[HSE06] Cd2ZnS3 in Imm2, point defect Va_S, Wyck. 2b, frac. coords. 0 0.5 0.72 (remark: further charges may be stable): transition level ε(2+/0) measured from the VBM = 1.56 eV, transition level ε(2+/0) measured down from the CBM = 0.81 eV
[r2SCAN+U] Ni2Ge3O8(100) slab in C2/m, terminated by Ni over 2 O: calculated E_g(surface) = 2.82 eV